Calculated properties

intermetallic V7Au (space group Pm-3, #200), 197Au Mössbauer spectrum by r2SCAN meta-GGA -> Au quadrupole splitting 0.00 mm/s